We ran GW (G₀W₀@LDA) on orthorhombic MgH2 (Imma) (C2/m before relaxation) and found that its theoretical energy band gap is 5.19 eV.

When monoclinic SnSi5 (P21/m) (biaxial ε∥ = -2%, (001) plane) is calculated with r2SCAN (remark: doubtful: the gap is so narrow that the bands may be crossed or inverted), the theoretical energy band gap is 0.10 eV.

We ran HSE06@PBE on cubic ZrPbO3 (Pmmm prior to relaxation) and found that its theoretical energy band gap is 3.50 eV.

We ran rev-vdW-DF2 on orthorhombic ordered Hf0.5Ti0.5Ge (Amm2) (sheared by +1.5% between the [001] and [100] axes) and found that its theoretical energy band gap is 0.00 eV.